According to HSE06 ΔSCF on r2SCAN geometries, an O atom (neighbours Zn at 1.93 Å (which has 4 O), Zn at 1.96 Å (4 O), Ga at 2.00 Å (5 O), Ga at 2.08 Å (5 O); 2.51 Å from the defect) at interstitial H (charge -1; as H on metal; nearest metals Ga at 1.6 Å, Zn at 2.3 Å, Zn at 2.4 Å, Ga at 2.7 Å and Zn at 3.1 Å) in a-InGaZnO (In:Ga:Zn = 1:3:2) (remark: not checked against measurements; a learned potential made the glass; usually not the lowest form at this charge; without the cell's charged background, about 0.2 eV higher per unit of positive charge) has an O 1s core-level binding energy shift relative to the O average in the defect-free film of -0.41 eV.